Crystal & Method & Result \\
\hline
gas-phase reaction HfCl$_2$F$_2$ + HF → HfClF$_3$ + HCl & ωB97X-D3(BJ) & length of the reacting Hf–Cl bond in the first reactant 2.33 Å; Mayer bond order of the first reactant's reacting hafnium–chlorine bond 1.11; Hf partial charge in the first reactant (Hirshfeld scheme) 0.86 e; internuclear distance of the reacting H–F bond in the second reactant 0.93 Å; Mayer bond order in reactant 2 of the H–F bond involved in the reaction 0.97 \\
gas-phase reaction Hf(NH$_2$)$_3$Cl + NH$_3$ → Hf(NH$_2$)$_4$ + HCl & ωB97X-D3(BJ) & length of the reacting Hf–Cl bond in the first reactant 2.38 Å; Mayer bond order of the first reactant's reacting hafnium–chlorine bond 1.02; Hf partial charge in the first reactant (Hirshfeld scheme) 0.75 e; internuclear distance of the reacting H–N bond in the second reactant 1.01 Å; Mayer bond order in reactant 2 of the H–N bond involved in the reaction 1.00 \\
ligand redistribution Hf(CH3O)4(g) + AlCl3(g) → Hf(CH3O)3Cl(g) + Al(CH3O)Cl2(g) & ωB97X-D3(BJ) & interatomic distance R(Hf-Cl) of the newly created bond in the first product 2.38 Å; BO_Mayer(Hf–Cl) of the new bond in product 1 0.97; Hirshfeld charge of Hf in the first product 0.82 e; new Al–O bond length in the second product 1.67 Å; MBO of the newly formed Al–O bond in product 2 1.25; Hirshfeld partial charge q(Al) in the second product 0.60 e \\